First-principles data

We ran r²SCAN+rVV10 on MgBeC (P4/nmm) and found that its shear modulus is 121 GPa and its E is 284 GPa.
We ran r²SCAN on Be2Si2SbAs3 (C2) and found that its ρ_calc is 4.31 g/cm^3, its energy relative to competing phases is 36 meV atom⁻¹ and its crystal binding energy relative to isolated atoms is 3.69 eV/atom.
We ran the Bethe-Salpeter equation (on r²SCAN's bands) on Rb4NaVWO4F8 (Pmm2, #25) (gap: HSE06) and found that its BSE-calculated electron–hole binding energy of the lowest-lying spin-singlet exciton is 3.856 eV, its E(first non-dark singlet) − E(S_1) is 1481 meV and its singlet–triplet exchange splitting of the lowest exciton is 203.0 meV.
We ran r²SCAN on Cs5SbTe4O4F26 (P1, #1) and found that its formation energy from the elements is -2.38 eV/atom.
When the antiperovskite Ba3SnO (110) surface (Pm-3m, #221) is calculated with r²SCAN+rVV10, the surface energy per unit area is 0.65 J m⁻².
When SnGe6Si (R3m) is calculated with HSE, the net magnetization is 0.00 μB/atom.
We ran r²SCAN+rVV10 on CsHf12Ge12Sb8Te4 (Fmmm, #69) and found that its net magnetization is 0.00 μB/atom.
When Ti3Mn2Si3 (P63/mcm) is calculated with r²SCAN, the mean formation energy of a set of vacancies is 1.96 eV.
We ran r²SCAN on CsPt2Ge2 (I4/mmm, #139) and found that its formation energy from the elements is -0.50 eV/atom.
We ran r²SCAN on the BiAlTeO6 (110) surface (Pna21, #33) and found that its ionization potential is 6.08 eV.
We ran HSE on high-temperature tetragonal niobyl phosphate and found that its computed E_g (direct) is 5.28 eV, its computed E_g (with SOC) is 4.99 eV, its ρ_calc is 3.95 g/cm^3 and its energy relative to competing phases is 22 meV atom⁻¹.
When TaMo5Te8 (P31, #144) is calculated with r²SCAN, the net magnetization is 0.00 μB/atom.
When Co6O7(OH)5 (P1, #1) is calculated with r²SCAN+U (remark: the magnetic order is undecided), the net magnetization is 0.04 μB/atom.
When vanadium hemicarbide (P-3m1, #164) is calculated with GGA-PBEsol, the K_0 is 235 GPa.
We ran r²SCAN+rVV10 on NiRhAl2 (P4/mmm, #123) and found that its shear modulus is 92 GPa and its E is 240 GPa.
When Nb2VN3 (P-62m) is calculated with r²SCAN, the K_0 is 329 GPa.
When Cs2CaCl4 (I4/mmm) is calculated with HSEsol, the atomic volume is 34.6 A^3/atom.
We ran r²SCAN on Na2Hf2As2O (I4/mmm) and found that its ρ_calc is 6.67 g/cm^3, its energy relative to competing phases is 97 meV atom⁻¹, its crystal binding energy relative to isolated atoms is 4.74 eV/atom and its DOS at E_F is 0.36 per eV per atom.
We ran r²SCAN+rVV10 on Al4PS3Cl3 (R-3m) and found that its atomic volume is 27.9 A^3/atom.
We ran r²SCAN on SrCe(AsO4)2 (I-4m2, #119) and found that its shear modulus is 41 GPa and its E is 109 GPa.
We ran r²SCAN on the LaMgAl3C2N2 (100) surface (C2/m, #12) and found that its r2SCAN molecular adsorption energy of CH4 is -0.18 eV.
When Sr4Zn3Si3O13 (P-43n, #218) is calculated with HSE, the computed E_g (direct) is 4.85 eV.
We ran r²SCAN on Zr5Ge4 (P1, #1) and found that its shear modulus is 71 GPa and its E is 178 GPa.
When Pd6Ge2Bi (P-62c) is calculated with r²SCAN+rVV10, the shear modulus is 32 GPa and the E is 90 GPa.